DFT results

1. O interstitial in amorphous InGaZnO4, charge -2, as an oxide ion, with O bonded to Ga at 1.86 Å, Ga at 1.92 Å, Zn at 1.94 Å: r2SCAN (remark: a learned potential made the glass) ω_max of the defect (harmonic, host fixed) 661 cm⁻¹, AIM charge q(O) of that atom -1.34 e